According to DFT (PBE), La₂Co₁₇ (R3̄m, #166) has a ΔEf of -0.03 eV per atom.

According to r2SCAN meta-GGA, Mg₂Ni₆BH (P4/mmm, #123) has a ΔEf of -0.20 eV per atom.